When amorphous Ni50Zr50 with one Ni atom replaced by In (sample mean, one value per site) is calculated with RPBE on r2SCAN geometries (remark: the same calculation in r2SCAN missed its lab check; a learned potential made the glass; only 1 site gave a value; sites were chosen for an easy hop of the host's atom), the activation energy of the vacancy hop relative to Ni's own (barrier difference less binding) is -0.44 eV. When amorphous Ni50Zr50 with one Ni atom replaced by Pd (sample mean, one value per site) is calculated with PBEsol on r2SCAN geometries (remark: the same calculation in r2SCAN missed its lab check; a learned potential made the glass; only 1 site gave a value; sites were chosen for an easy hop of the host's atom), the activation energy of the vacancy hop relative to Ni's own (barrier difference less binding) is 0.01 eV. When amorphous Ni50Ta50 with one Ni atom replaced by Sn (sample mean, one value per site) is calculated with PBEsol on r2SCAN geometries (remark: the same calculation in r2SCAN missed its lab check; a learned potential made the glass; only 1 site gave a value; sites were chosen for an easy hop of the host's atom), the activation energy of the vacancy hop relative to Ni's own (barrier difference less binding) is 0.51 eV.